Simulation summary

We ran DFT-r2SCAN on an In atom (bonded to 5 O; 3.49 Å from the defect) at an O vacancy (charge 0; the missing O was bonded to 1 In and 2 Ga; nearest metals Ga at 1.5 Å, Ga at 1.6 Å, In at 2.3 Å, In at 3.5 Å and Ga at 3.6 Å) in non-crystalline In-Ga oxide of metal composition In:Ga = 1:1 (remark: not checked against measurements; a learned potential made the glass; includes a lasting rearrangement of the glass; with the core hole its sign may differ) and found that its initial-state In 1s core-level binding energy shift relative to the In average in the defect-free film is 0.35 eV and its initial-state In 1s core-level binding energy shift relative to the same atom in the defect-free structure is -0.08 eV.
We ran transition-state theory on rev-vdW-DF2//r2SCAN+rVV10 on the ligand transfer O* + SF4 → O-SF3* + F*, which hands F to a top Si atom (originally bonded to 4 O) on amorphous SiO$_2$ presenting 1.4 free OH per nm² (1.45 nm² cell) (remark: not checked against measurements; one patch of a glass that a learned potential made; the site is in a strained three-membered ring; the surface is metastable, as it has a lower form) and found that its log10 of the rate per empty site in s⁻¹ for gas-phase reactant at 1 Torr crossing the barrier at 150 °C is -2.7, its log10 of the rate per empty site in s⁻¹ for gas-phase reactant at 1 Torr crossing the barrier at 250 °C is -2.1, its log10 of the rate per empty site in s⁻¹ for gas-phase reactant at 1 Torr crossing the barrier at 350 °C is -1.7, its log10 k$_{ads}$→TS (s⁻¹) at 150 °C, adsorbed state as reactant is 4.0, its log10 k$_{ads}$→TS (s⁻¹) at 250 °C, adsorbed state as reactant is 5.4 and its log10 k$_{ads}$→TS (s⁻¹) at 350 °C, adsorbed state as reactant is 6.3.
We ran transition-state theory with Eckart tunneling on ωB97M-V//ωB97X-D3(BJ) on the gas-phase reaction MoO2Br2 + C6H5OH → MoO2(OC6H5)Br + HBr (second reactant: a molecular model of a phenolic hydroxyl; surface modeled: an oxidised carbon mask, or a resist) (remark: not checked against measurements) and found that its log₁₀[k$_∞$(100 °C)/(cm³ molec⁻¹ s⁻¹)] is -22.1, its log₁₀[k$_∞$(200 °C)/(cm³ molec⁻¹ s⁻¹)] is -20.7, its log₁₀[k$_∞$(300 °C)/(cm³ molec⁻¹ s⁻¹)] is -19.8 and its log₁₀[k$_∞$(400 °C)/(cm³ molec⁻¹ s⁻¹)] is -19.1.
When AlEt3 adsorbed on bare W(110) (coverage 0.88 per nm², intact) is calculated with r2SCAN+rVV10 (remark: at best metastable, as a reacted form is lower in r2SCAN+rVV10), the net Bader charge of the adsorbate is 0.04 e and the work function shift upon adsorption is -1.10 eV.
We ran r2SCAN with half a core hole on an O atom (neighbours Ga at 1.81 Å (which has 4 O), In at 2.12 Å (6 O), In at 2.32 Å (6 O)) in amorphous InGaZnO4 (defect-free, quenched sample 5, 1 eV broadening, energy scale calibrated to ZnO's measured peak) (remark: not checked against measurements; a learned potential made the glass) and found that its O K-edge absorption cross section at the 1st of 3 peaks is 0.91 Mb, its O K-edge XAS peak cross-section (peak 2 of 3) is 1.04 Mb and its O K-edge absorption cross section at the 3rd of 3 peaks is 0.50 Mb.
When the Mo interstitial in zincblende InP is calculated with DD-RSH-CAM (remark: a lower state may be missing; a charge may not be stable; a further charge may be stable; this method missed its lab check), the maximum stable charge state, q$_{max}$ is 3 e.
We ran transition-state theory on r2SCAN-D4//PBE0-D3(BJ) on the gas-phase reaction SiH3Me + NH3 → SiH2Me(NH2) + H2 (remark: not checked against measurements; the barrier from the reactants' complex may be much higher) and found that its log10 of the effective first-order rate constant in s⁻¹ for 100 Pa of coreactant at 200 °C is -13.9, its log10 of the effective first-order rate constant in s⁻¹ for 100 Pa of coreactant at 300 °C is -10.9 and its log10 of the effective first-order rate constant in s⁻¹ for 100 Pa of coreactant at 400 °C is -8.7.
When Nb3Sb (space group Pm-3n) (r2SCAN structure) is calculated with DFT-HSE06, the ρ₀ × λ, isotropic constant electron mean free path is 33.2 ×10⁻¹⁶ Ω m².